Computed values

When the reaction NH3 → NH2* + H* (dissociative adsorption) on bare Au(111) (1.16 nm² cell) is calculated with rev-vdW-DF2//r²SCAN+rVV10 (remark: not checked against measurements), the binding energy before reaction (negative if bound) is -0.57 eV, the overall reaction energy, from the separated reactants to the product is 1.36 eV and the reaction energy ΔE, separated reactants → product, at the most favorable site found is 0.95 eV. When the MoSi₂(110) surface step SiH₂OH(a) → SiHOH(a) + H(a) (tetragonal phase, Mo/Si-terminated) is calculated with RPBE//rev-vdW-DF2, the activation barrier relative to the adsorbed reactant is 0.78 eV. When interstitial O in non-crystalline Ga-Zn oxide of metal ratio Ga:Zn = 2:1 (at a site where it rests at charge 0 as a peroxide ion, with O bonded to Ga at 1.95 Å, Zn at 2.03 Å, Ga at 2.03 Å, and O bonded to Ga at 1.99 Å, Zn at 2.22 Å) is calculated with DFT-r2SCAN (remark: a learned potential made the glass; not checked against measurements, and a related check on crystals missed; the RPA puts such levels lower in energy; one site in one model; includes a lasting rearrangement of the glass), the (0/-2) level's depth below the conduction band minimum is 1.49 eV. We ran DFT-r2SCAN on a Zn atom (bonded to 4 O; 3.49 Å from the defect) at interstitial H (charge -1; as a hydroxyl; nearest metals In at 2.6 Å, In at 2.8 Å, In at 2.8 Å, In at 2.8 Å and In at 3.2 Å) in amorphous ternary oxide containing indium and zinc in a mole ratio of 2 to 1 (remark: such values missed their lab check; a learned potential made the glass; it may ionize in a larger cell; metals trap two of the electrons, and in HSE06 such forms are almost never as stable as charge +1; includes a lasting rearrangement of the glass) and found that its C_Q (e²qQ/h) of ⁶⁷Zn is 27.2 MHz and its quadrupole asymmetry parameter η is 0.55. We ran DD-PBE0 on HSE06 geometries on a pair made of a Sn atom occupying a Ga lattice site and a Li atom occupying a Zn lattice site (SnGa–LiZn) in InGaZnO₄ (IGZO) (P2/m) (Ga and Zn ordered in rows, charge +1, spin 1/2, about C1 symmetry, nucleus: Ga with 5 O at 1.86 to 2.10 Å, 1.98 Å from the atom with the most spin) and found that its ⁶⁹Ga quadrupolar coupling constant CQ is 24.2 MHz and its N↑ − N↓ in the atom's Voronoi cell is -0.010 electrons. We ran DFT-r2SCAN on a Cl interstitial (Clᵢ) in Ni₃Si (trinickel silicide) (Pm3̄m) (lowest-energy site, Cl coordinated by 6 Ni) and found that its shortest chlorine-nickel distance is 1.99 Å and its d(Cl–nearest ideal Ni site) is 1.47 Å. When H_i point defect near the interface of a-La₂O₃ on a-HfO₂ (0.1 Å from interface 1 in a-La₂O₃, bonded to 1 O for q = +1 and to 1 Hf + 2 La for q = -1) is calculated with DFT-r2SCAN (remark: one site in one model; a metastable level in HSE06; the H stays a proton, with its electrons on the stack's own atoms; the same calculation in HSE06 missed its lab check), the (+1/0) charge transition level above the VBM of amorphous La₂O₃ is 3.49 eV and the (0/-1) charge transition level above the VBM of amorphous La₂O₃ is 1.37 eV. We ran r²SCAN on HSE06 geometries on a pair made of a Mg atom occupying a Si lattice site and a Mg atom occupying a Si lattice site (MgSi–MgSi) in alpha-quartz silica (P3₂21) (charge -1, spin 1/2, about C1 symmetry, nucleus: Si with 4 O at 1.56 to 1.64 Å, 3.88 Å from the atom with the most spin) and found that its N↑ − N↓ in the atom's Voronoi cell is 0.003 electrons. We ran r²SCAN with HSE06 band edges + a polaron self-interaction correction on a K atom occupying a Be lattice site (KBe) in bromellite (beryllium oxide) (remark: the host's gap may be too narrow; this method missed its lab check) and found that its (0/-1) level relative to the valence band maximum is 2.67 eV and its (0/-1) level's depth below the conduction band minimum is 6.90 eV. When an O atom (bonded to 1 In, 1 Ga and 2 Zn; 3.26 Å from the defect) at an O vacancy holding one H (charge +1; as H on metal; the missing O was bonded to 1 Ga and 3 Zn; nearest metals Zn at 2.0 Å, Zn at 2.2 Å, Ga at 2.3 Å, Zn at 2.7 Å and Zn at 3.3 Å) in amorphous oxide with a metal composition of In:Ga:Zn = 2:1:2 is calculated with LAK on r²SCAN geometries (remark: such values missed their lab check; a learned potential made the glass), the ¹⁷O quadrupolar coupling constant C_Q is -2.63 MHz. When an F atom (bonded to Mo; one of 6 alike) of intact adsorbed MoF6 on InP(110) (clean surface) (coverage 0.68 × 10¹⁴ cm⁻²) is calculated with PBEsol ΔSCF on r²SCAN+rVV10 geometries (remark: not checked against measurements; less sure, as electrons probably drifted into a level that the hole pulls down), the F 1s BE shift (reference: F attached to Mo in MoF₆ vapor) is -3.70 eV. We ran DFT-r2SCAN on P substituting for Cu at the coincidence interface of Al-terminated θ-CuAl2(001) with Ti(0001) (Γ = 1/1.08 atoms/nm², 3:15 interface supercell, twisted by 15°, Ti lattice strained 0.1% and -3.6%) (remark: not checked against measurements; an idealized interface, with no sites tried inside the Ti; the partner has distorted; the host has moments that may be an artifact; the interface was relaxed in a higher electronic state; the conductor would break within itself first; the fracture surfaces are metastable) and found that its energy to move a solute from a substitutional site in bulk CuAl₂ to the CuAl₂ fracture surface (negative if bound) is -1.30 eV. When the ligand swap between (COD)Pt(CH₃)₂ and SiH₂Cl₂ in the gas phase, forming (COD)PtH(CH₃) + SiHCl₂CH₃ (cod: 1,5-cyclooctadiene) is calculated with ωB97M-V//ωB97X-D3(BJ) (remark: not checked against measurements), the 298 K reaction enthalpy is -56.4 kJ mol⁻¹, the reaction Gibbs free energy (T = 100 °C, p = 1 bar) is -62.7 kJ mol⁻¹, the reaction Gibbs free energy (T = 200 °C, p = 1 bar) is -64.5 kJ mol⁻¹, the reaction Gibbs free energy (T = 300 °C, p = 1 bar) is -66.3 kJ mol⁻¹ and the reaction Gibbs free energy (T = 400 °C, p = 1 bar) is -68.1 kJ mol⁻¹. We ran ωB97M-V/SMD//B3LYP-D4 with 12 explicit outer waters on the aqueous equilibrium [Ti(H2O)6]³⁺ + C3H2O4²⁻ ⇌ [Ti(C3H2O4)(H2O)4]⁺ + 2 H2O (ligand, in any protonation state: malonate) (remark: this method missed its lab check; the method's mean absolute error on like measurements is 2.5 log units) and found that its base-10 logarithm of the binding constant K at 25 °C is 10.2 and its ΔrG⦵(25 °C) is -58.4 kJ mol⁻¹. We ran DFT-r2SCAN on an O atom (bonded to 2 In and 1 Ga at 1.82 to 2.05 Å) in amorphous oxide with a metal composition of In:Ga:Zn = 3:2:1 (quenched sample no. 8, free of defects) (remark: such values missed their lab check; a learned potential made the glass) and found that its ¹⁷O quadrupolar coupling constant C_Q is 4.50 MHz and its quadrupole asymmetry parameter η is 0.63. When the etch step H2O2(g) → H2O (near the surface, with no covalent bond to it) + O (on the site's neighbour Ge and a further Ge), with the surface's Ge-Ge parted (the first reaction of H2O2 near the Si-Ge back bond of (*Ge)(*GeH)(*Si)SiH) on (100)-oriented Si₀.₅Ge₀.₅ with a 2×1 surface whose dimer atoms each carry one H (near the site: one Ge that starts bonded to Si at 2.40, Ge at 2.43, Ge at 2.45 and Ge at 2.45 Å, 1.22 nm² cell) is calculated with HSE06-D3(BJ)//r²SCAN+rVV10 (remark: r2SCAN+rVV10 missed its lab check on barriers; a structure isn't fully relaxed; another bond may react more easily; its electronic state is in doubt; one random arrangement of the alloy), the Ea,rev is 1.99 eV.